First-principles data

- triclinic Cd3Br4Cl2 [P-1, #2], -3.6% (100) biaxial strain: rev-vdW-DF2 elastic strain energy 15.53 meV atom⁻¹, mean in-plane stress σ∥ (positive = tensile) -2.403 GPa
- tetragonal ordered Hf0.25Zr0.75O2 [P-4m2, #115], +1% (001) biaxial strain: DFT-PBEsol elastic strain energy 3.620 meV atom⁻¹, mean in-plane stress σ∥ (positive = tensile) 5.615 GPa
- orthorhombic rhenium boride (Re3B) [Cmcm, #63], uniaxial strain ∥ [100]: -1%: PET-MAD-S 1.6 (machine-learned potential) elastic strain energy 1.262 meV atom⁻¹, stress along the uniaxial loading direction (positive for tension) -3.246 GPa
- lanarkite (Pb2SO5), +2% (001) biaxial strain: SCAN elastic strain energy 3.277 meV atom⁻¹, mean in-plane stress σ∥ (positive = tensile) 1.879 GPa
- monoclinic scandium gallium aluminum nitride (Sc2GaAl3N6) [Cm, #8], uniaxial strain ∥ [001]: +2%: DFT-PBEsol elastic strain energy 2.922 meV atom⁻¹, stress along the uniaxial loading direction (positive for tension) 4.078 GPa
- brookite (TiO2), shear strain of +1.8% between the [010] and [001] directions: DFT (LDA) elastic strain energy 1.062 meV atom⁻¹, shear stress 1.813 GPa
- Sb4S3Se3 [P21/m], -1% biaxial strain in the (001) plane: PET-MAD-S 1.6+D3(BJ) (machine-learned potential) elastic strain energy 1.088 meV atom⁻¹, mean in-plane stress σ∥ (positive = tensile) -0.673 GPa
- monoclinic TiSiO4 [C2, #5], +1.5% (001) biaxial strain: DFT-PBE elastic strain energy 4.324 meV atom⁻¹, mean in-plane stress σ∥ (positive = tensile) 2.342 GPa
- NiAs-type NiSb, -1% (0001) biaxial strain: PET-MAD-S 1.6 (machine-learned potential) elastic strain energy 1.849 meV atom⁻¹, mean in-plane stress σ∥ (positive = tensile) -1.756 GPa
- rhombohedral Hg2Cd3S3Se2 [R3m, #160], -0.5% (0001) biaxial strain: DFT-PBE elastic strain energy 0.370 meV atom⁻¹, mean in-plane stress σ∥ (positive = tensile) -0.426 GPa
- trigonal magnesium cadmium zinc oxide (Mg3CdZn2O6) [P3m1, #156], uniaxial strain ∥ [11-20]: -0.5%: SevenNet-l3i5 (machine-learned potential) elastic strain energy 0.107 meV atom⁻¹, stress along the uniaxial loading direction (positive for tension) -0.526 GPa
- FeMg3S8 [R-3], -4.5% biaxial strain in the (11-20) plane: DFT-PBEsol elastic strain energy 38.62 meV atom⁻¹, mean in-plane stress σ∥ (positive = tensile) -8.494 GPa
- InN [F-43m], -1.6% biaxial strain in the (001) plane: GFN1-xTB (tight binding) elastic strain energy 2.966 meV atom⁻¹, mean in-plane stress σ∥ (positive = tensile) -1.718 GPa
- tetragonal CuZrSiAs [P4/nmm, #129], (001) in-plane biaxial strain of +2%, no out-of-plane cell relaxation: PET-OMAD-S (machine-learned potential) elastic strain energy 11.72 meV atom⁻¹, mean in-plane stress σ∥ (positive = tensile) 5.750 GPa
- tetragonal Fe [I4/mmm, #139], +2.4% strain along [001], no Poisson relaxation: EAM (force field) (remark: doubtful) elastic strain energy 2.734 meV atom⁻¹, stress along the uniaxial loading direction (positive for tension) 2.964 GPa
- monoclinic Sn3GeSi2N8 [Pm, #6], +3% (001) biaxial strain: DFT-PBEsol elastic strain energy 15.03 meV atom⁻¹, mean in-plane stress σ∥ (positive = tensile) 5.964 GPa
- monoclinic Al2Ga2P3As [Pm, #6], +2.4% (100) biaxial strain: GFN1-xTB (tight binding) elastic strain energy 10.84 meV atom⁻¹, mean in-plane stress σ∥ (positive = tensile) 3.191 GPa
- tetragonal barium zirconium lead oxide (Ba2ZrPbO6) [P4/mmm, #123], uniaxial strain ∥ [001]: -1%: SevenNet-0 (machine-learned potential) elastic strain energy 1.061 meV atom⁻¹, stress along the uniaxial loading direction (positive for tension) -2.170 GPa
- tetragonal indium scandium aluminum nitride (InSc2AlN4) [P-4m2, #115], -0.75% (001) biaxial strain: DFT-PBEsol elastic strain energy 0.609 meV atom⁻¹, mean in-plane stress σ∥ (positive = tensile) -0.916 GPa
- tetragonal strontium lead titanium oxide (SrPbTi2O6) [P4/mmm, #123], -3% strain along [001], no Poisson relaxation: DFT-PBE elastic strain energy 11.67 meV atom⁻¹, stress along the uniaxial loading direction (positive for tension) -10.50 GPa
- monoclinic gallium aluminum nitride (Ga2AlN3) [Cc, #9], -2% (001) biaxial strain: PET-MAD-S 1.6 (machine-learned potential) elastic strain energy 13.52 meV atom⁻¹, mean in-plane stress σ∥ (positive = tensile) -10.14 GPa
- orthorhombic Al2In2N3P [Pmm2, #25], +3% strain along [100], no Poisson relaxation: PET-OMAD-S (machine-learned potential) elastic strain energy 8.746 meV atom⁻¹, stress along the uniaxial loading direction (positive for tension) 6.118 GPa
- WMo [Cmmm], -1.2% biaxial strain in the (001) plane: MACE-MPA-0 (machine-learned potential) elastic strain energy 7.626 meV atom⁻¹, mean in-plane stress σ∥ (positive = tensile) -6.604 GPa
- orthorhombic barium iron vanadium oxide (Ba2FeVO6) [Pmm2, #25], uniaxial strain ∥ [100]: -2.4%: MACE-MPA-0 (machine-learned potential) elastic strain energy 5.398 meV atom⁻¹, stress along the uniaxial loading direction (positive for tension) -4.465 GPa